According to HSE06+D3, Zr2TiSe6 [P-31m] has a calculated energy gap of 0.68 eV.

According to GGA-PBEsol, a (0 1 0) slab of CdCa<sub>2</sub>Sb<sub>2</sub> [Pnma, orthorhombic] (4.6 Å film) has a calculated energy gap of 0.67 eV.

At the TASK level, a (110) surface slab of InNiPdY (about 9 Å thick) shows a calculated energy gap of 0.00 eV.

At the HSE03+SOC level, the (110) surface of HgTl [Pm-3m] (8.0 Å film) shows a calculated energy gap of 0.00 eV.